DFT results

Task: estimate the revPBE0 result for C4H10N2O2 in Pnma (+1.6% biaxial strain in the (100) plane, other dimensions held).
Answer: calculated electronic band gap 6.94 eV